* GaN (P63mc) with Cl on 6.25% of the N sites (2.7×10²¹ cm⁻³), periodic array of neutral dopants, at the undoped r2SCAN lattice, site symmetry 3m: r2SCAN meta-GGA (remark: not checked against measurements; the structure may be peculiar to so small a cell) mean NN distance d$_{NN}$ of Cl 2.408 Å, shortest Cl nearest-neighbor distance 2.340 Å, maximum nearest-neighbour distance of Cl 2.430 Å, magnitude of the Cl off-centring from the lattice site 0.03 Å, mean NN distance d$_{NN}$ of the replaced atom (undoped host) 1.948 Å